First-principles data

formula; symmetry; case; functional; remark; D(E) averaged from about 0.4 eV below to about 0.4 eV above EF [states/eV per atom]
SrCa2Ga2; P4/mbm; La substituting for Sr, 1 in 6; GGA-PBEsol; -; 0.813
Zr2PbO2; I4/mmm; -; HSEsol; -; 0.364
AlZr3N; Cmcm; Ta replacing Zr (TaZr) (14-fold site), 1 in 18; HSE; -; 0.412
HfZr2Ti2N5; Immm; -; MS-PBEl; -; 0.395
AlTa5Si2; Fmmm; Pb replacing Al (PbAl), 1 in 4; HISS; -; 0.214
GaZnHf4N2; P-6m2; -; r²SCAN; -; 0.290
Pd2CaP2; P2/m; neutral B at an interstitial site (B_i), 30-atom cell; r2SCAN+SOC; -; 0.300
Ir8Mo23La; I-4m2; -; HSE12s; doubtful: the cell's symmetry or starting geometry may have kept it from a lower structure; 0.912